{"compound": "gas-phase ion-pair formation e⁻ + InEt2 → InEt⁺ + C2H5⁻ + e⁻", "method": "ωB97M-V//ωB97X-D3(BJ)", "remark": "not checked against measurements", "thermodynamic threshold energy at 0 K [eV]": 8.13}
{"compound": "gas-phase electron-impact dissociative ionization (LiCl)2 + e⁻ → LiCl⁺ + LiCl + 2e⁻", "method": "B2GP-PLYP-D3(BJ)//ωB97X-D3(BJ)", "remark": "not checked against measurements", "thermodynamic threshold energy at 0 K [eV]": 11.84}
{"compound": "gas-phase dissociative ionization e⁻ + ScCp2 → ScCp⁺ + Cp + 2 e⁻", "method": "r2SCAN-D4//ωB97X-D3(BJ)", "remark": "not checked against measurements", "thermodynamic threshold energy at 0 K [eV]": 9.84}
{"compound": "gas-phase dissociative electron attachment e⁻ + Ru(CO)2(PMe3) → Ru(CO)2⁻ + PMe3", "method": "ωB97M-V//ωB97X-D3(BJ)", "remark": "not checked against measurements", "thermodynamic threshold energy at 0 K [eV]": 0.65}
{"compound": "dissociative electron ionisation of isolated NbF₄(NCO) (products: NbF₄, NCO⁺, 2 e⁻)", "method": "ωB97M-V//ωB97X-D3(BJ)", "remark": "not checked against measurements", "thermodynamic threshold energy at 0 K [eV]": 15.40}
{"compound": "gas-phase ion-pair formation e⁻ + SnCl3(NHMe) → SnCl3⁻ + NHMe⁺ (rearranged) + e⁻", "method": "ωB97M-V//ωB97X-D3(BJ)", "remark": "not checked against measurements", "thermodynamic threshold energy at 0 K [eV]": 4.58}
{"compound": "gas-phase ion-pair formation e⁻ + SnF4(NCMe) → SnF4⁻ + MeCN⁺ + e⁻", "system": "NCMe: acetonitrile", "method": "PBE0-D3(BJ)//ωB97X-D3(BJ)", "remark": "not checked against measurements", "thermodynamic threshold energy at 0 K [eV]": 10.05}
{"compound": "the gas-phase dissociative ionization e⁻ + Cu(OH) → Cu⁺ + OH + 2 e⁻", "method": "PBE0-D3(BJ)//ωB97X-D3(BJ)", "remark": "not checked against measurements", "thermodynamic threshold energy at 0 K [eV]": 10.91}
{"compound": "gas-phase EI fragmentation pathway AlH₃(OH₂) + e⁻ → [AlH₃]⁺ + H₂O + 2e⁻", "method": "r2SCAN-D4//ωB97X-D3(BJ)", "remark": "not checked against measurements", "thermodynamic threshold energy at 0 K [eV]": 10.97}
{"compound": "dissociative (e,2e) reaction of gas-phase CHCl₂Br leading to neutral CCl₂Br and the H⁺ ion", "method": "CCSD(T)//ωB97X-D3(BJ)", "thermodynamic threshold energy at 0 K [eV]": 17.57}
{"compound": "dissociative electron capture by gaseous FeF(CO)₄ to give Fe(CO)₄ + F⁻", "method": "ωB97M-V//ωB97X-D3(BJ)", "remark": "not checked against measurements; a ground state's spin is unsure", "thermodynamic threshold energy at 0 K [eV]": 0.63}
{"compound": "the gas-phase dissociative ionization e⁻ + GeMe(OH)3 → Ge(OH)3⁺ + CH3 + 2 e⁻", "method": "B2GP-PLYP-D3(BJ)//ωB97X-D3(BJ)", "remark": "not checked against measurements", "thermodynamic threshold energy at 0 K [eV]": 11.10}
{"compound": "gas-phase dissociative ionization e⁻ + Zr(NMe2)(OH)3 → Zr(OH)3⁺ + NMe2 + 2 e⁻", "method": "B2GP-PLYP-D3(BJ)//ωB97X-D3(BJ)", "remark": "not checked against measurements", "thermodynamic threshold energy at 0 K [eV]": 10.10}
{"compound": "dissociative electron capture by gaseous PtBr(CO) to give Pt(CO) + Br⁻", "method": "PBE0-D3(BJ)//ωB97X-D3(BJ)", "remark": "not checked against measurements; includes a large, rough spin-orbit shift", "thermodynamic threshold energy at 0 K [eV]": -0.53}
{"compound": "gas-phase ion-pair formation e⁻ + NiCl2(NCMe) → NiCl2⁻ + MeCN⁺ + e⁻", "system": "NCMe: acetonitrile", "method": "ωB97M-V//ωB97X-D3(BJ)", "remark": "not checked against measurements", "thermodynamic threshold energy at 0 K [eV]": 9.81}
{"compound": "gas-phase dissociative ionization e⁻ + NiCl2(thf) → NiCl(thf) + Cl⁺ + 2 e⁻", "system": "thf: tetrahydrofuran", "method": "r2SCAN-D4//ωB97X-D3(BJ)", "remark": "not checked against measurements; the double hybrid and the other functionals disagree", "thermodynamic threshold energy at 0 K [eV]": 16.63}
{"compound": "gas-phase ion-pair formation e⁻ + SeHPh → SePh⁺ + H⁻ + e⁻", "method": "B2GP-PLYP-D3(BJ)//ωB97X-D3(BJ)", "remark": "not checked against measurements", "thermodynamic threshold energy at 0 K [eV]": 10.68}
{"compound": "dissociative electron capture by gaseous C₂F₅Br to give C₂F₅ + Br⁻", "system": "parent molecule: bromopentafluoroethane", "method": "CCSD(T)//ωB97X-D3(BJ)", "remark": "not checked against measurements", "thermodynamic threshold energy at 0 K [eV]": -0.35}
{"compound": "gas-phase negative ion formation via e⁻ + IrO₂I → IrOI⁻ + O", "method": "PBE0-D3(BJ)//ωB97X-D3(BJ)", "remark": "not checked against measurements; a ground state's spin is unsure", "thermodynamic threshold energy at 0 K [eV]": 2.40}
{"compound": "SiCl₃⁺ + SiCl₃⁻ channel in electron-impact dissociation of gas-phase Si₂Cl₆", "method": "ωB97M-V//ωB97X-D3(BJ)", "remark": "not checked against measurements", "thermodynamic threshold energy at 0 K [eV]": 8.08}
{"compound": "gas-phase dissociative ionization e⁻ + Fe(CO)4(SMe2) → Fe(CO)4⁺ + Me2S + 2 e⁻", "method": "B2GP-PLYP-D3(BJ)//ωB97X-D3(BJ)", "remark": "not checked against measurements; the double hybrid and the other functionals disagree; a ground state's spin is unsure", "thermodynamic threshold energy at 0 K [eV]": 10.39}
{"compound": "gas-phase dissociative ionization e⁻ + AlMe2(SH) → AlMe(SH)⁺ + CH3 + 2 e⁻", "method": "r2SCAN-D4//ωB97X-D3(BJ)", "remark": "not checked against measurements", "thermodynamic threshold energy at 0 K [eV]": 10.04}
{"compound": "gas-phase EI fragmentation OsO₃F + e⁻ → [OsO₂F]⁺ + O + 2e⁻", "method": "r2SCAN-D4//ωB97X-D3(BJ)", "remark": "not checked against measurements", "thermodynamic threshold energy at 0 K [eV]": 14.47}
{"compound": "gas-phase dissociative ionization e⁻ + Ti(NMe2) → Ti + NMe2⁺ + 2 e⁻", "method": "B2GP-PLYP-D3(BJ)//ωB97X-D3(BJ)", "remark": "not checked against measurements; a ground state's spin is unsure; the ion is taken intact, though it has a lower isomer", "thermodynamic threshold energy at 0 K [eV]": 11.55}
{"compound": "gas-phase dissociative ionization e⁻ + Ir(EtCp) → Ir + EtCp⁺ + 2 e⁻", "method": "B2GP-PLYP-D3(BJ)//ωB97X-D3(BJ)", "remark": "not checked against measurements; includes a large, rough spin-orbit shift; a ground state's spin is unsure", "thermodynamic threshold energy at 0 K [eV]": 10.95}
{"compound": "gas-phase EI fragmentation pathway Sc(NH₂)₂ + e⁻ → [Sc(NH₂)]⁺ + NH₂ + 2e⁻", "method": "CCSD(T)//ωB97X-D3(BJ)", "remark": "not checked against measurements", "thermodynamic threshold energy at 0 K [eV]": 10.33}
{"compound": "gas-phase ion-pair formation e⁻ + IrCp(SMe2) → IrCp⁻ + Me2S⁺ + e⁻", "method": "B2GP-PLYP-D3(BJ)//ωB97X-D3(BJ)", "remark": "not checked against measurements; a ground state's spin is unsure", "thermodynamic threshold energy at 0 K [eV]": 9.84}
{"compound": "the gas-phase dissociative ionization e⁻ + SnMe3(CF3) → SnMe3 + CF3⁺ + 2 e⁻", "method": "PBE0-D3(BJ)//ωB97X-D3(BJ)", "remark": "not checked against measurements", "thermodynamic threshold energy at 0 K [eV]": 11.97}
{"compound": "the gas-phase dissociative ionization e⁻ + PMe2(OtBu) → PMe(OtBu) + CH3⁺ + 2 e⁻", "method": "ωB97M-V//ωB97X-D3(BJ)", "remark": "not checked against measurements", "thermodynamic threshold energy at 0 K [eV]": 12.81}
{"compound": "gas-phase dissociative electron attachment e⁻ + Ti(NCO)(OMe)3 → Ti(OMe)3⁻ + NCO", "method": "B2GP-PLYP-D3(BJ)//ωB97X-D3(BJ)", "remark": "not checked against measurements", "thermodynamic threshold energy at 0 K [eV]": 4.66}
{"compound": "gas-phase dissociative ionization e⁻ + PhNHMe → C6H6N⁺ (SMILES [NH]c1ccccc1) + CH3 + 2 e⁻", "system": "parent molecule: N-methylaniline", "method": "ωB97M-V//ωB97X-D3(BJ)", "thermodynamic threshold energy at 0 K [eV]": 11.07}
{"compound": "gas-phase dissociative ionization e⁻ + HfCl3(OtBu) → HfCl2(OtBu) + Cl⁺ + 2 e⁻", "method": "PBE0-D3(BJ)//ωB97X-D3(BJ)", "remark": "not checked against measurements", "thermodynamic threshold energy at 0 K [eV]": 18.23}